clean (0001) surface of ruthenium, Hf atom (bonded to 10 C and 2 Cl, and to Ru of the surface) of intact adsorbed HfCp2Cl2, coverage 0.99 per nm² by r2SCAN ΔSCF on r2SCAN+rVV10 geometries (remark: not checked against measurements; at best metastable, as a reacted form is lower; less sure for a transition metal in a compound) => core-level Hf 4f7/2 binding-energy shift (relative to Hf bonded to 2 Cl and 10 C in gaseous HfCp2Cl2, after adding the adsorbate-free surface's work function) -0.94 eV, initial-state part of the Hf 4f7/2 shift (relative to Hf bonded to 2 Cl and 10 C in gaseous HfCp2Cl2, after adding the adsorbate-free surface's work function) 1.41 eV, final-state (screening) part of the Hf 4f7/2 shift (relative to Hf bonded to 2 Cl and 10 C in gaseous HfCp2Cl2, after adding the adsorbate-free surface's work function) -2.35 eV
low-density a-InGaZnO₄ (ρ = 5.53 g/cm³), O atom (bonded to 1 In, 1 Ga and 1 Zn at 1.82 to 2.09 Å), defect-free, quenched sample 3 by LAK on r2SCAN geometries (remark: such values missed their lab check; a learned potential made the glass) => electric quadrupole coupling constant C_Q of the O-17 nucleus 4.49 MHz
Br-covered Cu(110) at a coverage of 16.7 Br atoms/nm², starting from the clean surface, removal of one surface atom as CuBr(g), 0.72 nm² cell by rev-vdW-DF2//r2SCAN+rVV10 (remark: not checked against measurements; a rebuilt layer, which a real surface needn't reach; an upper bound) => removal energy at the easiest site found, with any ligands taken from the surface 2.60 eV
beta-silicon nitride, Mg_Si–V_N pair, charge -2, spin 1/2, on the N site with 3 Si at a mean 1.73 Å, about Cs symmetry, nucleus: N with 3 Si at 1.72 to 1.77 Å, 3.59 Å from the atom with the most spin, mean of 2 alike by HSE06 => smallest-magnitude principal value of the ¹⁴N hyperfine tensor 9.14 MHz, intermediate-magnitude principal value of the ¹⁴N hyperfine tensor 9.34 MHz, ¹⁴N HFC tensor principal value of greatest magnitude 11.8 MHz, core spin-polarisation contribution to the ¹⁴N Fermi contact term -0.45 MHz
zinc-blende Ge₀.₅Si₀.₅ in F4̄3m, Be_Si center, ordered model, charge -2, no free-carrier scattering, 1e20 defects/cm³ by HSE06 (partly with r2SCAN force constants) + T-matrix and Boltzmann transport (remark: the same calculation in r2SCAN missed its lab check on dopants that give free carriers; the change in the bonds probably reaches beyond the atoms calculated; the real, disordered material conducts heat much less well) => relative decrease in lattice thermal conductivity κL at 300 K 24 %, excess thermal resistivity at 300 K 2.4 m K/kW
amorphous SiO2 with 4.1 OH per nm², reaction [C2H3O2]* + MoOF4 → F* + [C2H3O2]MoOF3 at a full inhibitor layer of acetic acid (bound by AcOH + OH* → C2H3O2* + H2O; 3.4 per nm²), 1.45 nm² cell, gas at 10 Pa by transition-state theory on r2SCAN+rVV10 (remark: not checked against measurements; from a constrained structure, not a true saddle; one patch of a glass that a learned potential made; the slab has a lower form; with estimated vibrations) => log10(r_net / s⁻¹) per site at 250 °C, competing reactions neglected 3.8, log10(r_net / s⁻¹) per site at 400 °C, competing reactions neglected 2.9, log10(r_net / s⁻¹) per site at 550 °C, competing reactions neglected 2.3
amorphous HfO₂ surface bearing 6.7 OH groups per nm², reaction O-H* + HfCp(NMe2)3 → O-Hf(C5H5)(NMe2)2* + HNMe2 (HfCp(NMe2)3 = (cyclopentadienyl)tris(dimethylamido)hafnium) at a full inhibitor layer of pivalic acid (bound by tBuCOOH + OH* → C5H9O2* + H2O; 3.3 per nm²), less one molecule per cell,, 1.19 nm² cell by r2SCAN+rVV10 (remark: one patch of a glass that a learned potential made) => partial charge of the reacting O atom at the transition state from Bader analysis -1.32 e, partial charge of the reacting H atom at the transition state from Bader analysis 0.54 e, partial charge of the reacting Hf atom at the transition state from Bader analysis 2.42 e, partial charge of the reacting N atom at the transition state from Bader analysis -1.25 e
4H-silicon carbide in P6₃mc, Co_Si center, in its lowest form at each charge by DD-r2SCAN (remark: not checked against measurements) => algebraically smallest eigenvalue of Pij, the elastic dipole tensor, in the -2 charge state with EF at the valence-band edge (positive if the crystal expands) 5.1 eV, P2 (principal elastic dipole components ordered P1 ≤ P2 ≤ P3, positive = expansive), q = -2, EF = E_VBM 5.1 eV, largest eigenvalue of the defect force-dipole tensor at charge -2, with the Fermi level at the valence band edge (positive when the defect expands the lattice) 13.6 eV
gaseous SnH3(NHtBu), name: (tert-butylamido)trihydridotin by binary-encounter-Bethe (BEB) theory on Hartree-Fock orbitals with an ωB97M-V threshold (remark: not checked against measurements) => total electron impact ionisation cross-section at 70 eV 17.8 Å², total electron impact ionisation cross-section at 100 eV 17.1 Å², total electron impact ionisation cross-section at 200 eV 13.4 Å², total electron impact ionisation cross-section at 500 eV 7.72 Å², total electron impact ionisation cross-section at 1000 eV 4.65 Å²
wurtzite GaN with Hf on 18.8% of the cation sites and compensating vacancies on 6.25% of the cation sites, stress-free, one quasi-random Ga36Hf9N48 cell by PBEsol (remark: not checked against measurements) => stiffened longitudinal acoustic velocity along c 5.53 km/s
diamond cubic Si in Fd-3m, As on Si's site next to N on Si's site, in its lowest form at each charge by DD-r2SCAN => lowest principal value of the force dipole tensor at defect charge q = 0 (positive when it dilates the crystal) -19.5 eV, median of the three elastic dipole tensor eigenvalues for the defect with charge 0 (positive when the crystal tends to expand) -19.5 eV, elastic dipole tensor, max. principal value (q = 0, > 0 for expansion) 4.5 eV
TiN(111), with a full layer of O in the places of the next N, and H on one O in three, carrying the product of O-H* + RuO4 → O* and (RuO4·H)*, H2 adsorbed, 0.93 nm² cell by RPBE//r2SCAN+rVV10 (remark: not checked against measurements; a structure isn't fully relaxed; includes a rearrangement of the surface; the adsorbed molecule has a nearly broken bond; the reference surface relaxed to a lower form) => molecular adsorption energy (negative if bound) -1.04 eV